First-principles data

1. VMnAlC (space group P3m1), P3m1-type order, 33% pairs of dissimilar atoms: PBE magnetic moment per atom 0.37 Bohr magnetons per atom
2. RuNbO4 (space group Cmmm), under uniaxial strain of +0.8% in the [100] direction: HSEsol magnetic moment per atom 0.18 Bohr magnetons per atom
3. IrFe (space group R-3m): LDA magnetic moment per atom 0.00 Bohr magnetons per atom
4. HfVO4 (space group P-4m2): LDA+U magnetic moment per atom 0.17 Bohr magnetons per atom
5. Co10NiCu (space group P3m1), -0.8% isotropic strain within the (0001) plane: PBE (remark: doubtful) magnetic moment per atom 1.43 Bohr magnetons per atom
6. Li2MnTa2O7 (space group Cmcm): r2SCAN magnetic moment per atom 0.00 Bohr magnetons per atom
7. Mn2GaAl (space group Pmmm): PBE magnetic moment per atom 1.21 Bohr magnetons per atom
8. V3Mn3B (space group Fd-3m): PBE magnetic moment per atom 0.28 Bohr magnetons per atom
9. TiVO4 (space group I-4m2), +2.25% isotropic strain within the (110) plane: PBE magnetic moment per atom 0.17 Bohr magnetons per atom
10. Co2As (space group P4/nmm): r2SCAN magnetic moment per atom 0.42 Bohr magnetons per atom
11. SbVTe4 (space group P-6m2): PBE+D3(BJ) magnetic moment per atom 0.15 Bohr magnetons per atom
12. CoCu (space group Cmmm): r2SCAN magnetic moment per atom 0.88 Bohr magnetons per atom
13. AuMn2TiO4 (space group Pmmm): PBEsol magnetic moment per atom 1.17 Bohr magnetons per atom
14. TaFe2 (space group Fd-3m), cell parameters taken from ZrFe2: PBE magnetic moment per atom 0.95 Bohr magnetons per atom
15. CoZnOS (space group P3m1), -2.4% biaxial strain in the (0001) plane: PBE magnetic moment per atom 0.73 Bohr magnetons per atom
16. Sr2BiFeO6 (space group Fm-3m): HSE06 (remark: not the ground state) magnetic moment per atom 0.50 Bohr magnetons per atom